Crystal; Case; Method; Remark; d_min(Hf–O) [Å]; Largest bond length d(Hf–O) [Å]; d_min(Hf–F) [Å]; Largest bond length d(Hf–F) [Å]; Hafnium–chlorine bond distance to the adsorbate [Å]
fluorinated monoclinic HfO2(001) surface with 7.6 bridging F atoms per nm²; "surface Hf atom (bonded to 4 O and 2 F, and to Cl of the adsorbate; 1.0 Å below the adsorbate-free surface's top heavy atom) beside intact adsorbed ZrCl4, adsorption density 0.95 nm⁻²"; r²SCAN+rVV10; "one of several forms of this termination; the surface is metastable, as it has a lower form"; 1.93; 2.26; 2.09; 2.17; 2.66